(0001) surface of β-Si3N4 with 6.0 F/nm² and 6.0 NH/nm², surface F atom (bonded to Al of the adsorbate; accepting an H bond from N; 1.5 Å above the adsorbate-free surface's top heavy atom) beside reacted AlEt3 (split into C4H10AlF (with F from the slab, on F) and C2H5 (on Si)), coverage 0.67 per nm² | r2SCAN+rVV10 (remark: other products may be lower) | d(F–Al_ads): 1.68 Å | r(H···A) as hydrogen-bond acceptor from N–H: 2.03 Å
dissociative electron ionisation of an isolated ZrCl4(PH3) molecule into ZrCl3(PH3)⁺, atomic chlorine and 2 outgoing electrons | CCSD(T)//ωB97X-D3(BJ) (remark: not checked against measurements) | thermodynamic energy threshold E_thr at 0 K: 11.14 eV